Calculated properties

Task: estimate the GGA-PBEsol result for Cr2 Ge1 Se6 V1 (R3).
Answer: mean density of states in a window of roughly ±0.4 eV centred on EF 0.461 states/eV per atom, spin polarization near the Fermi level 68.51 % and largest single-site spin moment (m_max) 2.802 Bohr magnetons

Task: estimate the HSE result for Br2 Cl2 Cs2 I2 Ta1 (Fmmm) (remark: doubtful: a missing or small moment may come from starting with too little spin, or none).
Answer: mean density of states in a window of roughly ±0.4 eV centred on EF 0.327 states/eV per atom

Task: estimate the AM05 result for C1 N1 Nb1 Ti1 (P-6m2).
Answer: mean density of states in a window of roughly ±0.4 eV centred on EF 0.496 states/eV per atom

Q: What does r²SCAN give for a neutral platinum antisite on the germanium site (PtGe) in Ge1 Ni1 Pt5 Si2 (C2) (36-atom host supercell)?
A: The mean density of states in a window of roughly ±0.4 eV centred on EF is 0.347 states/eV per atom.

Q: What does r2SCAN+D3(BJ) give for a neutral sulfur antisite on the selenium site (SSe) (site 1 of 4) in Nb1 S2 Se2 W1 (Cm) (24-atom host supercell)?
A: The mean density of states in a window of roughly ±0.4 eV centred on EF is 0.400 states/eV per atom.

Task: estimate the GGA-PBEsol result for Bi substituting for Nb in NbPd2 (Immm) (1 in 9).
Answer: mean density of states in a window of roughly ±0.4 eV centred on EF 0.675 states/eV per atom

Task: estimate the vdW-DF-cx result for a neutral cobalt antisite on the antimony site (CoSb) (next to 2 Co) in Au1 Co3 Sb12 (R-3) (32-atom host supercell).
Answer: mean density of states in a window of roughly ±0.4 eV centred on EF 0.446 states/eV per atom, spin polarization near the Fermi level -13.80 %, net spin magnetisation per cell 2.26 Bohr magnetons and largest single-site spin moment (m_max) 1.691 Bohr magnetons

Q: What does r²SCAN give for a neutral zirconium vacancy (VZr) (13-fold site) in O1 Sc3 Zr1 (Cm) (30-atom host supercell)?
A: The mean density of states in a window of roughly ±0.4 eV centred on EF is 1.012 states/eV per atom.

Q: What does r2SCAN-L give for Au4 In1 Si3 Sr2 (P-4m2)?
A: The mean density of states in a window of roughly ±0.4 eV centred on EF is 0.398 states/eV per atom.

Task: estimate the MS-B86bl result for L12 TaCo3 (remark: doubtful: a missing or small moment may come from starting with too little spin, or none).
Answer: mean density of states in a window of roughly ±0.4 eV centred on EF 0.703 states/eV per atom

Q: What does r²SCAN give for a selenium atom occupying a phosphorus lattice site (SeP) in Al3 In1 N3 P1 (P3m1) (1 in every 4 substituted)?
A: The mean density of states in a window of roughly ±0.4 eV centred on EF is 0.061 states/eV per atom.

Q: What does r2SCAN+D3(BJ) give for As3 Ga1 In4 N2 (C2/m)?
A: The mean density of states in a window of roughly ±0.4 eV centred on EF is 0.313 states/eV per atom.

Task: estimate the HSE result for a neutral calcium antisite on the aluminum site (CaAl) (site 1 of 5) in Ag1 Al7 Ca2 (P4mm) (40-atom host supercell).
Answer: mean density of states in a window of roughly ±0.4 eV centred on EF 0.244 states/eV per atom

Task: estimate the SOGGA result for a neutral gold vacancy (VAu) (next to 4 Ag and 8 Au) in Ag1 Au2 (I41/amd) (24-atom host supercell).
Answer: mean density of states in a window of roughly ±0.4 eV centred on EF 0.318 states/eV per atom

Q: What does GGA-PBEsol give for a molybdenum atom occupying a vanadium lattice site (Mo_V) in Ca2 Ir3 V1 (P63/mmc) (1 in every 6 substituted)?
A: The mean density of states in a window of roughly ±0.4 eV centred on EF is 0.708 states/eV per atom.

Task: estimate the LDA result for a neutral indium vacancy (VIn) (6-fold site) in In4 Mn1 S8 Sn1 (R3m) (28-atom host supercell) (remark: not the ground state).
Answer: mean density of states in a window of roughly ±0.4 eV centred on EF 0.290 states/eV per atom, spin polarization near the Fermi level -16.63 %, net spin magnetisation per cell 6.439 Bohr magnetons and largest single-site spin moment (m_max) 3.158 Bohr magnetons

Task: estimate the rev-vdW-DF2 result for Sb6SeS5 (P1) (remark: doubtful).
Answer: mean density of states in a window of roughly ±0.4 eV centred on EF 0.153 states/eV per atom

Q: What does r2SCAN+SOC give for a neutral zirconium vacancy (VZr) in Ga1 Ir1 Zr4 (P4/mcc) (24-atom host supercell)?
A: The mean density of states in a window of roughly ±0.4 eV centred on EF is 1.047 states/eV per atom.

Q: What does r2SCAN-L give for Mo1 Si1 Zr1 (Fmmm)?
A: The mean density of states in a window of roughly ±0.4 eV centred on EF is 0.560 states/eV per atom.

Q: What does HSE give for a carbon atom occupying a nitrogen lattice site (CN) in N2 P1 Zr4 (Cmcm) (1 in every 8 substituted) (remark: doubtful: the cell isn't fully relaxed)?
A: The mean density of states in a window of roughly ±0.4 eV centred on EF is 0.337 states/eV per atom.

Task: estimate the r2SCAN+SOC result for a neutral gold antisite on the yttrium site (AuY) in Au1 Bi2 Y1 (P4/mmm) (32-atom host supercell).
Answer: mean density of states in a window of roughly ±0.4 eV centred on EF 0.451 states/eV per atom

Task: estimate the r²SCAN result for Cu3 Sc2 (I4/mmm).
Answer: mean density of states in a window of roughly ±0.4 eV centred on EF 0.572 states/eV per atom, VRH shear modulus G 41.14 GPa, E_Hill 109.1 GPa, c11 134.6 GPa, c12 95.39 GPa and c13 83.67 GPa

Task: estimate the GAM result for a hafnium atom occupying a scandium lattice site (HfSc) in Al3 Mo1 Sc2 (R-3m) (1 in every 16 substituted).
Answer: mean density of states in a window of roughly ±0.4 eV centred on EF 0.725 states/eV per atom

Task: estimate the GGA-PBEsol result for Ca1 Co1 La2 O6 (R-3).
Answer: mean density of states in a window of roughly ±0.4 eV centred on EF 0.399 states/eV per atom, spin polarization near the Fermi level -87.98 % and largest single-site spin moment (m_max) 0.763 Bohr magnetons

Q: What does r²SCAN give for Mo2 Ni1 Ru1 Si2 (R3m)?
A: The mean density of states in a window of roughly ±0.4 eV centred on EF is 0.614 states/eV per atom, the spin polarization near the Fermi level is 42.81 % and the largest single-site spin moment (m_max) is 1.028 Bohr magnetons.

Task: estimate the GGA-PBEsol result for Ge2 Ni2 Zr1 (P4/nmm).
Answer: mean density of states in a window of roughly ±0.4 eV centred on EF 0.536 states/eV per atom

Q: What does r²SCAN give for a neutral niobium antisite on the germanium site (NbGe) in Al1 C2 Ge1 Nb4 (P-6m2) (32-atom host supercell)?
A: The mean density of states in a window of roughly ±0.4 eV centred on EF is 0.396 states/eV per atom.

Q: What does r2SCAN+D3(BJ) give for Al5 Mo1 Ru6 (Immm)?
A: The mean density of states in a window of roughly ±0.4 eV centred on EF is 0.486 states/eV per atom.

Q: What does HSE12 give for a lead atom occupying an indium lattice site (PbIn) (10-fold site) in In5 Rh1 (I4/mcm) (1 in every 20 substituted) (remark: doubtful)?
A: The mean density of states in a window of roughly ±0.4 eV centred on EF is 0.330 states/eV per atom.

Task: estimate the r²SCAN result for a platinum atom occupying a chromium lattice site (PtCr) in rocksalt CrN (Fm-3m) (1 in every 16 substituted) (remark: not the ground state).
Answer: mean density of states in a window of roughly ±0.4 eV centred on EF 0.205 states/eV per atom, spin polarization near the Fermi level 49.26 %, net spin magnetisation per cell 45.53 Bohr magnetons and largest single-site spin moment (m_max) 2.713 Bohr magnetons

Q: What does rev-vdW-DF2+SOC give for a neutral nickel antisite on the phosphorus site (NiP) in Ni2 P2 U1 (I4/mmm) (25-atom host supercell)?
A: The mean density of states in a window of roughly ±0.4 eV centred on EF is 1.338 states/eV per atom, the net spin magnetisation per cell is 6.287 Bohr magnetons, the largest single-site spin moment (m_max) is 1.179 Bohr magnetons and the largest magnitude of the atomic orbital moment μL is 1.512 Bohr magnetons.

Task: estimate the vdW-DF2 result for V2MoFe (P4/mmm).
Answer: mean density of states in a window of roughly ±0.4 eV centred on EF 0.935 states/eV per atom